With PBEsol, we obtain for a neutral P-on-Co antisite in KH2CoPO5 (Pmn21) (40-atom cell) (remark: doubtful) a computed widest gap near the Fermi level of 0.588 eV. Calculations on a 2D sheet of S2Se4Zr3 with TASK yield a computed widest gap near the Fermi level of 1.467 eV and a computed gap between filled and empty levels of 1.467 eV.